Sn2Zn3Pt3 (#6), uniaxially strained by +0.8% along [010] | PBE | lattice constant a 5.613 Å | lattice constant b 4.051 Å | lattice constant c 7.097 Å | density 11.14 g/cm³ | mean distance to the nearest neighbour 2.592 Å | shortest distance from Sn to its first shell of neighbours 2.625 Å
ZrSi3C2Ge2 (#156), at 10 GPa | SevenNet-0 (machine-learned potential) | volume 14.1 Å³/atom
Rh4CuZnO8 (#216), (111) in-plane biaxial strain of -1.2% | PBE+U | volume 11.1 Å³/atom
ordered ZnS0.5Se0.5 (#115) | PBEsol | density 4.840 g/cm³ | mean distance to the nearest neighbour 2.359 Å | lattice constant a 3.885 Å | lattice constant c 5.494 Å | shortest distance from Zn to another atom 2.338 Å
ordered GeSe0.5Te0.5 (#8), +2% biaxial strain in (010), no Poisson relaxation | LDA (remark: doubtful) | hole mass (harmonic mean over directions) 0.114 m_e
GaTe (gallium(II) telluride) (#194) | LDA (remark: doubtful) | density of states within about 0.2 eV of the Fermi level 0.352 states/eV per atom | mean Fermi velocity 7.361 10⁵ m/s
CrZr2B2 (#127) | PBE (remark: not the ground state) | density 6.473 g/cm³ | mean distance to the nearest neighbour 2.243 Å | lattice constant a 6.208 Å | lattice constant c 3.409 Å | mean distance from the Zr site to its 6 nearest neighbours 2.522 Å
corderoite (Hg3S2Cl2) (I213), at 2 GPa | PET-OMAD-S (machine-learned potential) | lowest optical phonon at the zone centre (negative if imaginary) 26.94 cm⁻¹
PbZnSeTe (Fmmm), at 6 GPa | revPBE | volume 24.9 Å³/atom
In3NAsSb (P3m1) | r2SCAN | density of states within about 0.4 eV of the Fermi level 0.124 states/eV per atom
ordered SnZr0.5Ti0.5O2S (#107) | PBE | hole mass (harmonic mean over directions) 0.355 m_e
WS3 (P4/ncc) | WC | mean electron effective mass 0.39 m_e
CoCO3 (cobalt(II) carbonate) (#167), +3% [0001] uniaxial strain, lateral dimensions fixed | CHGNet 0.3.0 (machine-learned potential) (remark: without LO-TO splitting) | highest zone-center phonon frequency 1091 cm-1
Al4NiCoRu2 (#166), uniaxially strained by +2.4% along [0001] | PET-OMat-S (machine-learned potential) | energy relative to the unstrained cell 6.145 meV/atom | uniaxial stress, positive in tension 6.261 GPa
ordered Ge0.5Si0.5O2 (#65), using the TiSiO4 cell parameters | r²SCANh | calculated band gap 3.84 eV
2H-AlAuO2 (#194), (0001) in-plane biaxial strain of +1% | HSE06@PBE | calculated band gap 1.64 eV
Sn3Pb2Si (P3m1) | MACE-MPA-0 (machine-learned potential) | lowest optical phonon at the zone centre (negative if imaginary) 23.37 cm⁻¹
Sb2GeO5 (#36), +1.5% shear, axes [100] and [001] | PBEsol | energy relative to the unstrained cell 0.110 meV/atom | shear stress 0.171 GPa
Ti (titanium) (#139) | r2SCAN | calculated band gap 0.00 eV; vs expt.: Ti (hexagonal): band gap = 0 eV (a metal, no gap)
Sn2Ag3Ni3 (#6), (001) in-plane biaxial strain of +2% | LDA | volume 15.2 Å³/atom
TaNbV2N4 (Pmm2), +3% biaxial strain in the (001) plane | PET-OMat-S (machine-learned potential) | volume 10.3 Å³/atom
SnZrBa2O6 (#123) | rigid-ion Morse (force field) | bulk modulus 167 GPa
CSi5 (P3m1) | PBEsol | elastic constant C33 266.3 GPa | elastic constant C44 55.32 GPa
MoHfS4, freestanding sheet, in-plane ε_xx = ε_yy = +2.25% | rev-vdW-DF2 | density of states within about 0.2 eV of the Fermi level 0.569 states/eV per atom | energy relative to the unstrained cell 13.14 meV/atom | mean in-plane stress, positive in tension 2.842 N/m